First-principles data

formula; space group; case; theory; result
trigonal ZrLa2Ca; P-3m1; -; r2SCAN; "density of states within about 0.2 eV of the Fermi level 1.173 states/eV per atom; mean Fermi velocity 2.873 10⁵ m/s"
orthorhombic Ru2RbGe2; Fddd; -2% biaxial strain parallel to (100); PBE; volume 22.0 Å³/atom